Simulation summary

Calculations on the second transition state in the aqueous cleavage of the Si-O bond of Si(C6H5)(OH)2-OSiH3 (a cluster model of a low-k film or a silane's monolayer) by H3PO4 (3 further explicit waters, etchant at 1 mol/L, associative path; at this point: H transfer) with B3LYP-D4/C-PCM yield a Si-O distance (bond to the leaving group) of 1.833 Å and a magnitude of the imaginary frequency of 360 cm-1. With RPBE//rev-vdW-DF2, we obtain for RuF5 adsorbed on Al-terminated RuAl(100) precovered with 22.3 Ru per nm² (1.07 nm² cell) (remark: the same calculation in rev-vdW-DF2 missed its lab check on clean surfaces; the layer rearranges into a lower form than its reference; an adsorbed state may be short-lived; it may split as it lands; the layer has a lower arrangement that the search missed; the layer is metastable) an adsorption energy (negative if bound) of -4.64 eV and a change in adsorption energy from the clean surface (positive if weaker) of 3.13 eV. Calculations on a Ga atom (bonded to 4 O at 1.84 to 1.96 Å) in amorphous Ga-Zn mixed oxide with a molar Ga-to-Zn ratio of 5:1 (quenched sample no. 4, free of defects) with r2SCAN with semicore states (remark: such values missed their lab check; a learned potential made the glass) yield a quadrupole coupling C_Q of ⁷¹Ga of 33.8 MHz. With r2SCAN+rVV10, we obtain for the band of the Ru-C stretch of CH2 bonded to C and Ru (mixed with the skeletal bend at C bonded to three C and Ru; the lower in wavenumber of 2 such; one mode per cell) at the reacting site after the step Ru(dmbd)(CO)3 → Ru(dmbd)(CO)2* + CO* (dmbd = 2,3-dimethylbutadiene) on bare Al(111) (1.1 nm² cell) (remark: the product may have lower forms) a mean length of the stretching bonds of 2.268 Å, a Cartesian force constant between the bond's two atoms (along the bond) of 2.1 eV/Å² and a share of the named motion in the band of 28 %. Calculations on a complex of a N dopant on an O site and a Ti dopant on a Hf site in hafnon (hafnium silicate) (net charge -1 e) with r2SCAN meta-GGA (remark: such values missed their lab check, which had only other elements; the frozen core may make Hf's shifts 10 to 20% too large) yield an initial-state Hf 4f binding-energy shift from the perfect crystal (one atom 2.7 Å from the defect's centre) of -0.50 eV and an initial-state Hf 4f binding-energy shift from the perfect crystal (one atom 4.6 Å from the defect's centre) of -0.46 eV. With r2SCAN+rVV10//rev-vdW-DF2, we obtain for an adlayer of atomic I on Al-terminated D023-ZrAl3(110) (1.47 nm² cell) (remark: not checked against measurements; the surface itself rearranges) a mean formation energy per adsorbate (6.1 per nm², against I2(g)) of -1.74 eV and a mean formation energy per adsorbate (6.8 per nm², against I2(g)) of -1.64 eV. With rev-vdW-DF2, we obtain for Cl atom transfer from adsorbed SiCl3N(CH3)2 to the Si-terminated Mo5Si3(110) surface, leaving SiCl2N(CH3)2* (remark: this method missed its lab check; the saddle is mainly another motion than the bond's breaking) an activation barrier from the adsorbed reactant of 0.44 eV and an energy of the transition state relative to the gas-phase reactant of -0.15 eV. Calculations on wurtzite AlN with Y on 16.7% of the cation sites, with the dopants confined to every second basal plane (stress-free, Al40Y8N48 cell, uniform polarization reversal through the layered hexagonal structure) with GGA-PBEsol yield a spontaneous polarization (half the charge switched along c) of 120.3 μC/cm². With RPBE, we obtain for H diffusion along the Σ3(112)[1-10] symmetric tilt GB in fcc Ir (remark: the same calculation in r2SCAN missed its lab check) an energy of the substitutional H above the most stable state of H there of 1.06 eV and an energy of the interstitial H above the most stable state of H there of 0.00 eV. Calculations on [Sn(C2H4NO2)2(OH)2] dissolved in water (distorted octahedral, singlet, ligand bound by 2 amine N and 2 carboxyl O; ligand, in any protonation state: glycinate) with ωB97M-V/SMD//B3LYP-D4 with no outer waters yield a lowest Wiberg bond order from Sn to the ligand's carboxyl O of 0.39, a highest Wiberg bond order from Sn to the ligand's carboxyl O of 0.40, a Wiberg bond order from Sn to the ligand's amine N of 0.41, a lowest Wiberg bond order from Sn to hydroxide of 0.62 and a highest Wiberg bond order from Sn to hydroxide of 0.63. With DD-PBE0 on HSE06 geometries, we obtain for a complex of a Sc dopant on a Ga site and the Ga vacancy in GaN (gallium nitride) (charge -1, spin 1, about Cs symmetry, nucleus: Ga with 4 N at 1.92 to 1.95 Å, 1.92 Å from the atom with the most spin, mean of 2 alike) a quadrupole coupling eQVzz/h of ⁶⁹Ga of 11.7 MHz and a net spin on the atom (in its Voronoi cell) of -0.005 electrons. With HSE06 on r2SCAN geometries, we obtain for an O atom (bonded to 3 Ga; 3.34 Å from the defect) at interstitial H (charge -1; as H on metal; nearest metals Ga at 1.6 Å, Zn at 2.7 Å, Ga at 3.1 Å, Ga at 3.2 Å and Zn at 3.3 Å) in amorphous In-Ga-Zn oxide (In:Ga:Zn = 1:4:1) (remark: such values missed their lab check; a learned potential made the glass; usually not the lowest form at this charge) a quadrupole coupling C_Q of ¹⁷O of 5.48 MHz. With r2SCAN+rVV10, we obtain for a T-phase (P42/nmc) ZrO2 (101) film with 6 layers of metal ions and vacuum on both sides (Miller indices referred to the 3.6 × 3.6 × 5.2 Å cell, unpassivated, 1 Hf_Zr per 45 Å² surface cell, dopants in the outermost cation layer) (remark: not checked against measurements) a mean change on doping in the bond vectors of cation layer 1 (counted from the face near the dopants) of 0.04 Å, a mean change on doping in the bond vectors of cation layer 2 (counted from the face near the dopants) of 0.01 Å, a mean change on doping in the bond vectors of cation layer 3 (counted from the face near the dopants) of 0.00 Å, a mean change on doping in the bond vectors of cation layer 4 (counted from the face near the dopants) of 0.00 Å, a mean change on doping in the bond vectors of cation layer 5 (counted from the face near the dopants) of 0.01 Å and a mean change on doping in the bond vectors of cation layer 6 (counted from the face near the dopants) of 0.02 Å. With r2SCAN+rVV10, we obtain for the reaction Si-N + H2S → Si-SH + H-N of one molecule with one Si-N bond in amorphous Si2N2O network (single bond of length 1.72 Å chosen for a low saddle-point energy, nearest neighbours 1 O and 3 N for the attacked Si and 3 Si for the leaving N, angles to the bond at the latter 87° and 122°) (remark: a learned potential made the glass) a zero-point correction to the energy of the molecule beside the bond before it reacts (relative to the free gas and the empty glass) of 0.12 eV. Calculations on a complex of a substitutional As atom and a substitutional Se atom in Si (silicon) (most stable configuration of each charge state) with r2SCAN meta-GGA yield a relaxation volume (charge +1, Fermi level at the valence band top) of 9.0 Å³, a relaxation volume (charge +1, Fermi level at the conduction band bottom) of 6.2 Å³, a slope of the formation energy with tensile biaxial strain in the (001) plane (charge +1, Fermi level at the valence band top) of -69 meV/%, a slope of the formation energy with tensile strain under uniaxial stress along [110] (charge +1, Fermi level at the valence band top, minimum over orientations) of -81 meV/% and a slope of the formation energy with tensile strain under uniaxial stress along [110] (charge +1, Fermi level at the valence band top, maximum over orientations) of 16 meV/%. Calculations on a C atom (in C8H12Pt; bonded to H and 2 C, and to N of the surface) of reacted Pt(MeCp)Me3 (split into C9H15Pt (on N and Si) and H (on N)) on bare β-Si3N4(0001) (coverage 0.67 per nm²) with PBEsol ΔSCF on r2SCAN+rVV10 geometries (remark: not checked against measurements; the surface is metastable, as it has a lower form; other products may be lower) yield a core-level C 1s binding-energy shift (relative to C bonded to H, 2 C and Pt in gaseous Pt(MeCp)Me3, C-C 1.43 Å, C-Pt 2.33 Å) of 1.54 eV.